r²SCAN predicts that YGaO2 (space group Pmmn) has a formation energy per atom of -2.71 eV atom⁻¹.